Calculated properties

With GFN1-xTB (tight binding), we obtain for 3C-SiC [F-43m] (-2% uniaxial strain along [110]) (remark: doubtful) a harmonic mean of the directional hole effective masses of 0.746 m0. As measured, unstrained SiC (3C, F-43m) has a hole mass of 0.45 m_e.

Calculations on ScAl2N3 [I-4m2] (on the lattice of GaAl2N3) with PBEsol yield a harmonic mean of the directional hole effective masses of 1.662 m0.

Calculations on cubic perovskite KTaO<sub>3</sub> (P = 20 GPa) with PBEsol (remark: doubtful) yield a harmonic mean of the directional hole effective masses of 1.355 m0.

Calculations on wurtzite ZnO [P63mc] (-1.5% biaxial strain in the (0001) plane) with PBE yield a harmonic mean of the directional hole effective masses of 0.439 m0. In the lab, unstrained ZnO (wurtzite, P63mc) shows a hole mass of 0.59 m_e.

With LDA (VWN), we obtain for Na3ScIn2S6 [C2/m] (remark: doubtful) a harmonic mean of the directional hole effective masses of 1.058 m0.

With PBEsol, we obtain for InAl3P4 [P-4m2] (on the lattice of InGa3P4) a harmonic mean of the directional hole effective masses of 0.311 m0.

With PBEsol+D3, we obtain for cubic AlP (P = 6 GPa) a harmonic mean of the directional hole effective masses of 0.359 m0.

Calculations on GaB<sub>3</sub>P<sub>4</sub> [P-43m] with PBE+D3(BJ) yield a harmonic mean of the directional hole effective masses of 0.246 m0.

With PBEsol, we obtain for cubic K<sub>3</sub>Bi [Fm-3m] (P = 1 GPa) (remark: doubtful) a harmonic mean of the directional hole effective masses of 0.232 m0.

With TPSS, we obtain for ScInN<sub>2</sub> [R-3m] a harmonic mean of the directional hole effective masses of 0.413 m0.

With WC, we obtain for zinc-blende BN (-3% biaxial strain in (110), no Poisson relaxation) a harmonic mean of the directional hole effective masses of 0.524 m0, a strain energy of 37.69 meV atom⁻¹ and an average in-plane stress (tensile positive) of -35.95 GPa.

With PBE, we obtain for rhombohedral perovskite LaAlO<sub>3</sub> (remark: doubtful) a harmonic mean of the directional hole effective masses of 1.665 m0.